DFT results

Within r²SCAN, Cd₂SnS₂Se (P3m1) (cell parameters taken from Pb₂SnS₂Se) (remark: doubtful: a control may not isolate what it is meant to, or may not be quite as described) is found to have a calculated Eg^dir of 0.700 eV.
LaAgSb (P6̄m2) was studied in r²SCAN, where its bulk resistivity × MFP, basal plane equals 19.58 10⁻¹⁶ Ω m² and its c-axis resistivity scaling figure of merit (ρ0λ) equals 17.05 10⁻¹⁶ Ω m².
Within N12, HfTi₄Mn (C2/m) (-3.6% equibiaxial strain in (001)) is found to have an electronic DOS in a window of about ±0.2 eV centered on the Fermi energy of 1.024 states/eV per atom, an elastic strain energy of 36.77 meV per atom and a mean biaxial stress (tension positive) of -10.12 GPa.
PdMn₇ (Fm3̄m) was studied in HSE06 (remark: doubtful), where its mean atomic volume equals 17.1 Å3/atom.
Within WC, MgLaAlPb₂ (P3m1) is found to have an electronic DOS in a window of about ±0.2 eV centered on the Fermi energy of 0.184 states/eV per atom, a Hill shear modulus of 23.37 GPa, an aggregate Young's modulus Y (VRH) of 60.79 GPa, an elastic stiffness c11 of 88.84 GPa, an elastic stiffness c12 of 31.00 GPa and an elastic stiffness c13 of 35.06 GPa.
CuAl4InO8 (R3m) (on the lattice of CuAl4GaO8) was studied in r²SCAN, where its softest optical mode frequency at q = 0 (negative if unstable) equals 96.52 cm⁻¹.
AgLiIn2Se4 (I-4) was studied in LDA (remark: doubtful), where its orientationally averaged electronic relative permittivity εr,∞ equals 8.351 and its n∞ (orientational average) equals 2.890.
Within revTPSS, LiBeZrAu (F4̄3m) is found to have an average electron effective mass of 0.83 m0.